Simulation summary

| crystal | space group | method | remark | enthalpy of formation [eV atom⁻¹] |
|---|---|---|---|---|
| InAlB2SbP3 | Pmm2, No. 25 | PET-MAD-S 1.6 (machine-learned potential) | - | 0.0 |
| Hg2Ge2P3Sb | C2, No. 5 | HSE | - | 0.0 |
| CuCdGaS3 | Cm, No. 8 | r²SCAN | - | -0.7 |
| Cd3ZnS3Te | Pm, No. 6 | r²SCAN+rVV10 | - | -0.8 |
| La2YF3Br6 | C2/m, No. 12 | optPBE-vdW | - | -3.0 |
| BaAg2Te2 | I4/mmm, No. 139 | GGA-PBEsol | - | -0.7 |
| CdHg5Se2Te4 | Cm, No. 8 | r²SCAN+D3(BJ) | - | -0.3 |
| Al2PtPd | P4/mmm, No. 123 | GGA-PBEsol | - | -0.9 |
| Ga3B4P7 | R3m, No. 160 | PET-OMat-S (machine-learned potential) | - | -0.2 |
| RhZn2Ga | P4/mmm, No. 123 | PET-MAD-S 1.6 (machine-learned potential) | - | -0.4 |
| Ag2SbOF5 | Imm2 | AM05 | - | -1.4 |
| Rb2PtF4Cl2 | I4/mmm, No. 139 | r²SCAN-L | - | -2.0 |
| Co3RuGeSi3 | R3, No. 146 | PET-OMat-S (machine-learned potential) | - | -0.5 |
| CaAl2Te4 | P4/nbm | MS2 | doubtful: it includes the strain energy of another functional's geometry | -0.9 |
| Sr2Ni2SiGe5 | Amm2 | MACE-MPA-0 (machine-learned potential) | - | -0.5 |
| Ti5Rh4Al | P4/mmm | r²SCAN | - | -0.7 |
| Ca2Cu4Se3S | Cm | r²SCAN+rVV10 | - | -1.0 |
| TiPtNiZn | I-4m2 | vdW-DF | - | -0.7 |
| LaYIn2O6 | Pmn21 | HSE | - | -2.6 |
| In3AlAs2P2 | P3m1, No. 156 | GGA-PBEsol | - | -0.2 |
| BaAg3In | I4mm, No. 107 | r²SCAN | - | -0.2 |
| Ag2Al | Cm, No. 8 | PET-OMat-S (machine-learned potential) | - | -0.1 |
| CaAg2Te2 | P-3m1, No. 164 | GGA-PBEsol | - | -0.7 |
| ScHfRuCu | F-43m, No. 216 | MACE-MPA-0 (machine-learned potential) | - | -0.5 |
| Sr6S5Te | C2/m, No. 12 | HSE | - | -2.2 |
| MgPd2In3 | P6/mmm | HSE | - | -0.4 |
| Pt2CuAl6 | P-3m1 | HSE | - | -0.7 |
| Cr6PdPtN2 | Fm-3m, No. 225 | MACE-MPA-0 (machine-learned potential) | - | -0.3 |
| Mo3Cu | Cmmm, No. 65 | r²SCAN | - | 0.2 |
| Sn2STe3 | Cm, No. 8 | PET-MAD-S 1.6 (machine-learned potential) | doubtful: it includes the strain energy of another functional's geometry | -0.2 |
| Bi4Te3S3 | Pmn2_1, No. 31 | LDA | - | -0.2 |
| Hf3Pt2 | P-3m1, No. 164 | r²SCAN | - | -0.8 |